Calculated properties

Q: What does r2SCAN give for a (201)-oriented Fe$_{13}$Ge$_{2}$ surface (C2/m)?
A: The work function φ is 4.3 eV.

Q: What does r2SCAN give for EuIr2P2 (P3221)?
A: The mean free path above which phonons carry half of the heat at 300 K (Boltzmann transport, r²SCAN) is 54.3 nm and the r2SCAN BTE 4ph share of heat-carrying phonon scattering at T = 300 K is 4.2 %.

Task: estimate the r2SCAN result for Al$_{2}$Ag$_{3}$Na (P6/mmm).
Answer: ρ$_{calc}$ 5.69 g/cm^3, energy above the convex hull of competing phases 9 meV atom⁻¹, crystal binding energy relative to isolated atoms 2.89 eV per atom and D(E$_{F}$) 0.28 per eV per atom

Task: estimate the r2SCAN result for ordered Ge$_{0.25}$Si$_{0.75}$ (P-4m2).
Answer: magnetization M 0.0 Bohr magnetons per atom

Task: estimate the HSE06 result for Ti$_{3}$MgLa$_{2}$Sr$_{2}$O$_{12}$ (P1).
Answer: computed E$_{gap}$ 3.7 eV

Task: estimate the r2SCAN result for MnTi$_{2}$ (I4/mmm).
Answer: ρ$_{calc}$ 5.66 g/cm^3, energy above the convex hull of competing phases 25 meV atom⁻¹, crystal binding energy relative to isolated atoms 4.26 eV per atom and D(E$_{F}$) 0.68 per eV per atom

Q: What does Boltzmann equation in PBEsol give for Bi$_{2}$Mg$_{2}$Sr (P-3m1) (temperature: 300)?
A: The average lattice thermal conductivity at 300 K from the Boltzmann transport equation (PBEsol) is 4.31 W/(m K), the phonon thermal conductivity κ$_{ph}$ in the direction where it is lowest, from the Boltzmann equation with the PBEsol functional at 300 K is 4.27 W/(m K), the ratio of highest to lowest directional lattice thermal conductivity at 300 K from the Boltzmann transport equation with PBEsol is 1.03, the mean relative phonon linewidth at 300 K (BTE, PBEsol) is 1.14 % and the fraction of lattice thermal conductivity due to wave-like tunneling at 300 K from the Boltzmann transport equation with PBEsol is 1.20 %.

Q: What does perturbation theory (r2SCAN) give for K$_{3}$Se$_{2}$S (P-62m)?
A: The high-frequency dielectric constant ε$_{∞}$ used in the AMSET calculation is 3.2.

Task: estimate the the Bethe-Salpeter equation for an X-ray absorption spectrum (on r2SCAN's bands) result for CsPN$_{2}$ (Cmce) (remark: at one of N's 2 sites).
Answer: BSE absorption cross-section at the first N K-edge peak 2.51 Mb

Task: estimate the r2SCAN result for LiTa3O8 (P21/c).
Answer: ΔE$_{f}$ -3.0 eV per atom

Task: estimate the r2SCAN result for γ-In$_{2}$Se$_{3}$.
Answer: ΔE$_{f}$ -0.7 eV per atom
In experiments on In2Se3 (hexagonal), the formation enthalpy is -326.4 kJ/mol, or -0.6766 eV/atom (298 K).

Q: What does r2SCAN give for Ga$_{3}$Fe$_{2}$Mn (Cmmm)?
A: The maximum atomic magnetic moment μ$_{max}$ is 3.28 Bohr magnetons, the volume magnetization μ$_{0M}$ is 0.00 T, the Fermi-level spin polarization magnitude is 0.00 % and the energy change from FM to the most stable non-FM ordering is -103 meV per magnetic atom.

Task: estimate the Boltzmann equation in r2SCAN+U, with Cu's mass set to 16 result for CuCr2O4 (I41/amd) (temperature: 300, mass of: Cu, mass: 16.0) (remark: without scattering by spins).
Answer: lattice thermal conductivity along the b axis at 300 K (BTE, r2SCAN+U) with the atomic mass of one element modified 11.79 W/(m K) and κ$_{L}$ along c at 300 K (r2SCAN+U BTE, modified mass for one element) 10.11 W/(m K)

Q: What does PBEsol, with the gap widened to HSE06's give for chalcopyrite AlAgSe$_{2}$ (I-42d)?
A: The electronic dielectric constant with a scissor shift to the HSE06 band gap is 5.9 and the static dielectric constant with the band gap corrected to the HSE06 value is 8.4.

Q: What does r2SCAN+rVV10 give for a (20-21)-oriented Hf$_{3}$SiC$_{2}$ surface (P6$_{3}$/mmc)?
A: The γ$_{surf}$ is 2.5 J m-2.

Q: What does Boltzmann equation in r2SCAN, with Te's mass set to 79 give for Al$_{2}$Cu$_{2}$Te$_{3}$S (C2) (temperature: 300, mass of: Te, mass: 79.0)?
A: The average lattice thermal conductivity at 300 K (BTE, r2SCAN) with the atomic mass of one element changed is 5.95 W/(m K), the lattice thermal conductivity along the most conductive direction at 300 K (BTE, r2SCAN, atomic mass of one element changed) is 6.64 W/(m K), the lattice thermal conductivity along the least conductive direction at 300 K (BTE, r2SCAN, one element's atomic mass modified) is 5.29 W/(m K), the lattice thermal conductivity anisotropy κ$_{max}$/κ$_{min}$ at 300 K with one element's mass changed (BTE, r2SCAN) is 1.25, the direction-averaged κ$_{L}$ at 300 K without isotope scattering (r2SCAN phonon BTE, modified atomic mass for one element) is 5.99 W/(m K) and the mean phonon Γ/ω at 300 K (r2SCAN BTE, atomic mass of one species altered) is 1.95 %.